DFT results

gaseous VI3, name: vanadium triiodide by ωB97M-V//ωB97X-D3(BJ) (remark: not checked against measurements; probably a little low, as the bonds to iodine come out too short) => VEA 3.17 eV, VDE of the anion 3.89 eV
gaseous NbS, name: niobium monosulfide by B2GP-PLYP-D3(BJ)//ωB97X-D3(BJ) (remark: not checked against measurements) => VEA 1.03 eV
gaseous AlBr3, name: aluminium tribromide by r2SCAN-D4//ωB97X-D3(BJ) (remark: not checked against measurements) => VEA 0.32 eV, adiabatic electron affinity EA_ad 1.65 eV, VDE of the anion 2.76 eV
gaseous TaCl2I, name: dichloroiodotantalum by B2GP-PLYP-D3(BJ)//ωB97X-D3(BJ) (remark: not checked against measurements; a ground state's spin is unsure; probably a little low, as the bonds to iodine come out too short) => VEA 1.26 eV
gaseous MoO2ClI, name: chloroiododioxomolybdenum by B2GP-PLYP-D3(BJ)//ωB97X-D3(BJ) (remark: not checked against measurements; probably a little low, as the bonds to iodine come out too short) => VEA 1.80 eV, VDE of the anion 2.70 eV
gaseous SiHI, name: iodosilylene by PBE0-D3(BJ)//ωB97X-D3(BJ) (remark: not checked against measurements) => VEA 1.41 eV, adiabatic electron affinity EA_ad 1.60 eV, VDE of the anion 1.67 eV
gaseous IrO2(OH)2, name: dihydroxodioxoiridium by ωB97M-V//ωB97X-D3(BJ) (remark: not checked against measurements) => VEA 2.09 eV
gaseous ZrI3, name: zirconium triiodide by PBE0-D3(BJ)//ωB97X-D3(BJ) (remark: not checked against measurements; probably a little low, as the bonds to iodine come out too short) => VEA 1.50 eV
gaseous TeHI, name: hydridoiodotellurium by r2SCAN-D4//ωB97X-D3(BJ) (remark: not checked against measurements; probably a little low, as the bonds to iodine come out too short) => VEA 1.02 eV, VDE of the anion 2.59 eV
gaseous AlFBr2, name: dibromofluoroaluminium by CCSD(T)//ωB97X-D3(BJ) (remark: not checked against measurements) => VEA 0.23 eV, adiabatic electron affinity EA_ad 1.35 eV, VDE of the anion 2.57 eV
gaseous CrO2F2, name: difluorodioxochromium by CCSD(T)//ωB97X-D3(BJ) (remark: not checked against measurements; a large triples correction) => VEA 2.54 eV, adiabatic electron affinity EA_ad 3.31 eV, VDE of the anion 3.64 eV
gaseous AlFI2, name: fluorodiiodoaluminium by ωB97M-V//ωB97X-D3(BJ) (remark: not checked against measurements) => VEA 0.28 eV, adiabatic electron affinity EA_ad 1.47 eV, VDE of the anion 2.50 eV
gaseous Ni(CO)3(OH2), name: aquatricarbonylnickel by B2GP-PLYP-D3(BJ)//ωB97X-D3(BJ) (remark: not checked against measurements) => VEA 0.01 eV
gaseous IrI, name: iridium monoiodide by PBE0-D3(BJ)//ωB97X-D3(BJ) (remark: not checked against measurements; includes a large, rough spin-orbit shift; probably a little low, as the bonds to iodine come out too short) => VEA 1.72 eV
gaseous RuF6, name: ruthenium hexafluoride by ωB97M-V//ωB97X-D3(BJ) (remark: not checked against measurements) => VEA 6.62 eV
gaseous CHBr, name: bromomethylene by CCSD(T)//ωB97X-D3(BJ) (remark: not checked against measurements; a ground state's spin is unsure; spin-contaminated) => VEA 1.17 eV, adiabatic electron affinity EA_ad 1.48 eV